Calculated properties

Within HSE06 ΔSCF on r²SCAN geometries, Ge_La–Ge_La in hexagonal lanthana (space group #164) (charge 0, atom: Ge with 4 O at 1.76 to 1.82 Å, part of the defect) (remark: such values missed their lab check) is found to have a Ge 2p core-level binding energy shift relative to substitutional Ge on the La site in charge state +1 of -0.20 eV.

Within HSE06 ΔSCF on r²SCAN geometries, the Ni_Ge defect in tetragonal germania (charge 0, atom: Ge with 6 O at 1.87 to 1.91 Å, 2.9 Å from the defect) (remark: such values missed their lab check) is found to have a Ge 2p core-level binding energy shift from the defect-free crystal of -0.13 eV.

Within PBEsol ΔSCF on r²SCAN geometries, P_Ge–Sb_Ge in diamond-cubic germanium (space group #227) (at the measured lattice, charge 0, atom: Ge with 1 P at 2.34 Å and 3 Ge at 2.45 to 2.46 Å, 2.3 Å from the defect) (remark: such values missed their lab check; one k-point can split like atoms by about 0.3 eV) is found to have a Ge 2p core-level binding energy shift from the defect-free crystal of 0.10 eV.

Within PBEsol ΔSCF on HSE06 geometries, a Ge atom (bonded to 1 H at 1.51 Å and 3 O at 1.73 to 1.77 Å; 3.7 Å into the amorphous GeO2 from the interface) in a stack of GeO2 on Ge(001) (remark: atoms' shifts narrowly missed their lab check; one small model of the interface; includes this model's interface dipole) is found to have a Ge 2p BE shift (reference: mean Ge⁰ peak position inside the Ge layer) of 1.77 eV, a Ge 2p BE shift due to initial-state effects, relative to the average BE inside the Ge of -0.15 eV and a final-state contribution to the Ge 2p core-level shift relative to the mean line inside the germanium of 1.92 eV.